LDA run on monoclinic K2ZrGe2O7 (space group C2/c, #15) finished: computed electronic band gap = 4.17 eV